DFT results

Cu7Ag (C2/m) by r2SCAN -> CIELAB a* 0.00